Computed values

triclinic As31AuGe8Si8Zn16 [P1, no. 1] was studied in r²SCANh, where its volume equals 22.0 Å³/atom.

The (0001) surface of Y2Zr5N8 [R-3m] was studied in r2SCAN meta-GGA, where its work function equals 6.14 eV.

orthorhombic In2Ni [Fddd, no. 70] was studied in r2SCAN meta-GGA, where its calculated band gap equals 0.00 eV.

Within r2SCAN meta-GGA, the (01-12) facet of rhombohedral CaCu3 [R-3m, no. 166] is found to have a surface energy of 1.02 J/m2.

trigonal Cu3S2Tl [P-3m1, no. 164] was studied in r²SCAN+rVV10, where its bulk modulus equals 26 GPa.

Within r2SCAN meta-GGA, orthorhombic AlO4Ru [Cmmm, no. 65] is found to have a formation energy of -1.97 eV/atom.

Within r2SCAN meta-GGA, CsTi9B12Sb6 [P-31m] is found to have a density of 5.33 g/cm³, an energy above competing phases of 78 meV/atom, a cohesive energy of 5.54 eV/atom and a states at Fermi level of 0.40 per eV per atom.

The (111) facet of orthorhombic AlB2Co2 [Cmmm, no. 65] was studied in RPBE, where its adsorption energy of H by RPBE equals -0.30 eV, its adsorption energy of N by RPBE equals -0.62 eV and its adsorption energy of H less that of N by RPBE equals 0.33 eV.

Within r2SCAN meta-GGA, the (010) facet of triclinic Ge3HfMgO9 [P-1, no. 2] (remark: may be polar) is found to have a surface energy of 1.76 J/m2.

Within r²SCAN+U, of the electrons alone, at long wavelengths, orthorhombic barium molybdate [Pnma, no. 62] is found to have a birefringence of 0.014 and a refractive index of 1.804.

Within r2SCAN meta-GGA, orthorhombic Cu2Ni3Pt13 [Cmmm, no. 65] is found to have a density of 18.46 g/cm³, an energy above competing phases of 16 meV/atom, a cohesive energy of 5.42 eV/atom and a states at Fermi level of 0.82 per eV per atom.

Within r2SCAN meta-GGA, the (021) surface of ZrGa2Si [Cmcm] is found to have a surface energy of 1.11 J/m2.

Within r²SCAN+D4, the (0001) facet of trigonal Bi5Pt3Se [P31m, no. 157] is found to have a surface energy of 0.33 J/m2.

tetragonal ordered Ge0.5Si0.5S2 [I-4, no. 82] was studied in HSE06 hybrid DFT, where its calculated least direct gap equals 3.83 eV, its calculated band gap with spin-orbit coupling equals 3.63 eV, its density equals 2.69 g/cm³ and its energy above competing phases equals 38 meV/atom.

Within r²SCAN+rVV10, a neutral Te vacancy in Sr9Bi2Te6 [P-1] (Te-rich) is found to have a formation energy of 4.51 eV.

The (101) surface of K2C2O4·H2O [C2/c] was studied in r2SCAN meta-GGA, where its surface energy equals 0.18 J/m2.